r²SCAN+rVV10 predicts that an adatom of Li on free-standing monolayer 2H-MoTe2 has a favoured charge state q for EF in the middle of the gap of 1 e.